At the r2SCAN+rVV10 level, Ba3As4P [Pnma] shows a V/N of 30 Å³ per atom.
At the DFT (r2SCAN) level, orthorhombic Hf1 Nb1 Ta14 [Cmmm] shows an imaginary part of the dielectric constant due to interband transitions at 0.5 eV of 66, an imaginary part of the dielectric constant due to interband transitions at 0.75 eV of 20, an imaginary part of the dielectric constant due to interband transitions at 1 eV of 12, an imaginary part of the dielectric constant due to interband transitions at 1.25 eV of 10, an imaginary part of the dielectric constant due to interband transitions at 1.5 eV of 8.6 and an imaginary part of the dielectric constant due to interband transitions at 2 eV of 6.0.
At the DFT (r2SCAN) level, Y8P3OSe4 [R-3m] shows a spectral position of the reflectivity minimum of 530 nm and a reflectance at the dip of 13 %.
According to DFT (r2SCAN), tetragonal Rh1 Sc4 Zr1 [P4/mmm] has a Sc 3d orbital occupancy per atom of 1.8, a centre of gravity of the occupied Sc 3d states with respect to the Fermi energy of -1.34 eV, a Zr 4d orbital occupancy per atom of 3.3, a centre of gravity of the occupied Zr 4d states with respect to the Fermi energy of -1.13 eV, a Rh 4d orbital occupancy per atom of 8.5 and a centre of gravity of the occupied Rh 4d states with respect to the Fermi energy of -2.98 eV.
At the DFT (r2SCAN) level, monoclinic Au1 Pd1 [C2/m] shows a real dielectric function ε_1(633 nm) of -8.1 and an imaginary relative permittivity (2nk) at 633 nm of 17.
At the DFT (r2SCAN) level, La2O2ICl [P4mm] shows an I quadrupolar coupling constant C_Q (absolute value) of 71.8 MHz, a frequency of the uppermost I NQR line of 21.6 MHz, a V_zz(Cl) of -4.66 ×10²¹ V/m², a (V_xx − V_yy)/V_zz at the Cl site of 0.00, a Cl quadrupolar coupling constant C_Q (absolute value) of 9.20 MHz and a frequency of the uppermost Cl NQR line of 4.60 MHz.
At the DFT (r2SCAN) level, monoclinic Ag2 Al1 La8 [C2/m] shows a reflectivity at 450 nm of 62 %, a reflectivity at 550 nm of 67 %, a reflectivity at 633 nm of 67 % and a reflectivity at 650 nm of 67 %.
At the r2SCAN+rVV10 level, tetragonal C2H12Cl4N4O2OsS2 [P-4] shows a calculated band-gap energy of 1.1 eV.
According to r2SCAN+U, triclinic Ba2 Mg1 Mo4 O22 Se4 [P1] has an elastic constant C11 of 70.2 GPa, an elastic constant C12 of 30.9 GPa, an elastic constant C13 of 41.1 GPa, an elastic constant C22 of 53.3 GPa, an elastic constant C23 of 38.6 GPa and an elastic constant C33 of 139 GPa.
At the DFT (r2SCAN) level, orthorhombic Bi1 Co2 Y6 [Immm] shows an orbital-resolved DOS at E_F for Y 4d (eV⁻¹ per Y atom) of 0.55, an orbital-resolved DOS at E_F for Co 3d (eV⁻¹ per Co atom) of 0.36, an orbital-resolved DOS at E_F for Bi 6s (eV⁻¹ per Bi atom) of 0.016 and an orbital-resolved DOS at E_F for Bi 6p (eV⁻¹ per Bi atom) of 0.068.
At the DFT (r2SCAN) level, Y2CoCuAl4 [Amm2] shows a density of states at the Fermi level of 0.41 per eV per atom.
According to DFT (r2SCAN), LaNi3CuAl [P2/m] has a V/N of 15 Å³ per atom.
According to DFT (r2SCAN), tetragonal Co2 Nb2 Pd1 [P4/mbm] has a Nb 4d orbital occupancy per atom of 4.3, a centre of gravity of the occupied Nb 4d states with respect to the Fermi energy of -2.84 eV, a Co 3d orbital occupancy per atom of 7.8, a centre of gravity of the occupied Co 3d states with respect to the Fermi energy of -2.30 eV, a Pd 4d orbital occupancy per atom of 9.2 and a centre of gravity of the occupied Pd 4d states with respect to the Fermi energy of -3.51 eV.
At the DFT (r2SCAN) level, hexagonal O12 Re3 Yb1 [P6_3/m] shows a formation energy from the elements of -2.1 eV/atom.
According to r2SCAN shifted to the HSE06 gap, Ruddlesden–Popper Li2SrNb2O7 [Cmcm] has a static refractive index n(0) of 2.11, an electronic dielectric constant of 4.46, a 589 nm refractive index of 2.18, a Δn(λ → ∞) of 0.030, a Δn at 589 nm of 0.020 and a ν_d of 22.
According to DFT (r2SCAN), orthorhombic Rh1 Sb1 Se3 [Pnma] has an avg. Bader charge (Rh) of 0.35 e, an avg. Bader charge (Sb) of 0.94 e and an avg. Bader charge (Se) of -0.43 e.